| Formula | Symmetry | Theory | Heat of formation [eV per atom] |
|---|---|---|---|
| SbTe₂F₆ | #2 | r2SCAN+rVV10 | -2.0 |